{"compound": "silicon oxycarbide (amorphous, 9 at% C, 0 at% H, model formula Si42C10O64)", "system": "reaction Si-O + CH3OH → Si-OCH3 + H-O of one molecule with one Si-O bond, pristine network, a typical 1.66 Å bond with the attacked Si bound to 3 O and 1 C and the departing O bound to 2 Si at 129° to the bond", "method": "r²SCAN+rVV10", "remark": "the glass is a bond-switching model", "Bader effective charge of the Si being attacked [e]": 3.14, "QTAIM charge of the leaving O atom [e]": -1.63}